Simulation summary

1. Sc₃NiC₄ in Immm: r2SCAN+rVV10 ΔEf -0.62 eV/atom
2. VWMoRu in F4̄3m: SevenNet-l3i5 (machine-learned potential) ΔEf -0.12 eV/atom
3. Pb₃S₂Se in C2/c: DFT (r2SCAN) ΔEf -0.68 eV/atom
4. Ti3InO in Cmcm: MACE-MPA-0 (machine-learned potential) ΔEf -1.18 eV/atom
5. Te2As2S in P-1, sheet, 1 layer: rVV10 ΔEf 0.06 eV/atom
6. La4InTe3 in I4/mmm: BLYP (remark: doubtful: it includes the strain energy of another functional's geometry) ΔEf -1.33 eV/atom
7. rock-salt NpTe: PET-OMat-S (machine-learned potential) ΔEf -0.58 eV/atom
8. Y6In3O2 in I4/mmm: MACE-MPA-0 (machine-learned potential) ΔEf -1.36 eV/atom
9. Sr5AgZn4 in P4/mmm: DFT-PBEsol ΔEf -0.16 eV/atom
10. Ti₂TaMo₂ in R3̄m: MACE-MPA-0 (machine-learned potential) ΔEf -0.14 eV/atom
11. AlB₂P₂As in C2: vdW-DF3-opt1 (remark: doubtful: it includes the strain energy of another functional's geometry) ΔEf -0.21 eV/atom
12. SnPt₂O₆ in C2/m: DFT-PBEsol (remark: doubtful: it includes the strain energy of another functional's geometry) ΔEf -0.83 eV/atom
13. La₃CeCu₂O₈ in Amm2: DFT-PBEsol ΔEf -2.80 eV/atom
14. ThPbI2Br4 in Cc: r2SCAN+rVV10 ΔEf -1.68 eV/atom
15. Ga3Al2P4Sb in Imm2: hybrid DFT (HSE06) ΔEf -0.48 eV/atom
16. VMoC in P3m1: r2SCAN+SOC (remark: doubtful: it includes the strain energy of another functional's geometry) ΔEf -0.39 eV/atom
17. MnNi₃Te₄ in P4̄3m: optB86b-vdW (remark: not the ground state; doubtful: it includes the strain energy of another functional's geometry) ΔEf -0.11 eV/atom
18. half-Heusler TiNiGe in F-43m: MACE-MPA-0 (machine-learned potential) ΔEf -0.63 eV/atom
19. ordered Mg₀.₂₅Zn₀.₇₅Rh in R3̄m: r2SCAN+rVV10 ΔEf -0.44 eV/atom
20. thortveitite-type In₂Si₂O₇: DFT-PBEsol ΔEf -2.35 eV/atom
21. Mg₆NiO₈ in Fm3̄m: DFT-PBEsol ΔEf -2.40 eV/atom
22. BaIrRh2In4 in R-3m: DFT (r2SCAN) ΔEf -0.41 eV/atom
23. ordered Ba₂Sn₀.₇₅Ge₀.₂₅P₂ in P1: DFT-PBEsol ΔEf -0.85 eV/atom
24. V₅Pt₄Pd in P4/mmm: MACE-MPA-0 (machine-learned potential) ΔEf -0.48 eV/atom
25. HfTiGe in I4/mmm: hybrid DFT (HSE06) (remark: doubtful: it includes the strain energy of another functional's geometry) ΔEf -0.72 eV/atom
26. Ti4N5 in I4/m: DFT-PBEsol ΔEf -1.66 eV/atom
27. Cr₄AgZnTe₄Se₄ in Imm2: r2SCAN+rVV10 (remark: doubtful: it includes the strain energy of another functional's geometry) ΔEf -0.56 eV/atom
28. AuSn₃Sb in P2₁/c: PET-OMat-S (machine-learned potential) ΔEf -0.02 eV/atom
29. Ba₃SiS₄O in R3m: DFT-PBEsol ΔEf -1.93 eV/atom
30. ordered BaSbAs₀.₅P₁.₅ in P1: MACE-MPA-0 (machine-learned potential) ΔEf -0.57 eV/atom
31. Ti3Ru3IrPt2Sn3 in Imm2: DFT (r2SCAN) ΔEf -0.63 eV/atom
32. Mg2RuIn in P63/mmc: hybrid DFT (HSE06) (remark: doubtful: it includes the strain energy of another functional's geometry) ΔEf -0.10 eV/atom